DFT results

We ran r2SCAN+rVV10 on C₁₈H₃₂Cl₂N₁₂O₄Zn (P1̄) and found that its average volume of zinc atoms by Bader partitioning is 9.4 Å³, its average volume of carbon atoms by Bader partitioning is 10.5 Å³, its average volume of oxygen atoms by Bader partitioning is 19.3 Å³, its average volume of nitrogen atoms by Bader partitioning is 13.6 Å³, its average volume of hydrogen atoms by Bader partitioning is 4.5 Å³ and its average volume of chlorine atoms by Bader partitioning is 33.7 Å³.